Calculated properties

wurtzite-stannite Cu2MgSiSe4
functional: DFT (LDA)
remark: doubtful: it includes the strain energy of another functional's geometry
formation energy: -0.5 eV atom⁻¹

Al2Co3V (space group P4/mmm, #123), +2.4% uniaxial strain along [001], other dimensions held
functional: DFT-HSE06
remark: doubtful: the run may have ended in a false, metastable or unconverged electronic or spin state; without LO-TO splitting
highest Γ-point phonon frequency: 324 1/cm

GaY3O6 (space group Cmc21, #36), at 4 GPa
functional: SevenNet-l3i5 (machine-learned potential)
remark: without LO-TO splitting
highest Γ-point phonon frequency: 650 1/cm

Mo3TaCN (space group Imm2, #44)
functional: DFT-r2SCAN
formation energy: -0.4 eV atom⁻¹

TiHf3Mo2C3 (space group P3m1)
functional: MACE-MPA-0 (machine-learned potential)
bulk modulus: 177 GPa

LiSO3F (space group C2/m), -1.5% biaxial strain in the (001) plane
functional: HSE06+D3(BJ)
calculated minimum vertical band gap: 8.241 eV
E(ε) − E(0): 0.997 meV per atom
mean biaxial stress (tension positive): -0.835 GPa

TiCu2 (space group Cmcm)
functional: DFT-r2SCAN
density of electronic states g(E) within roughly 0.4 eV on either side of the Fermi level: 0.544 states/eV per atom

TaSbO (space group P21/c, #14)
functional: DFT-r2SCAN
average Sb-site bond length (4 nearest neighbors): 2.898 Å

In3Au (space group Pmm2, #25)
functional: DFT-r2SCAN
density of electronic states g(E) within roughly 0.2 eV on either side of the Fermi level: 0.406 states/eV per atom
⟨vF⟩: 13.02 10⁵ m/s

ordered NaBeP0.5As0.5 (space group P-6m2, #187)
functional: N12
remark: doubtful
hole effective mass (harmonic mean over directions): 0.349 mₑ

InAl2P2Sb (space group I-4m2)
functional: PET-OMat-S (machine-learned potential)
bulk modulus: 61 GPa

ordered Hf0.5Zr0.5STe (space group P3m1, #156)
functional: DFT-HSE06
remark: doubtful
calculated bandgap energy: 0.3 eV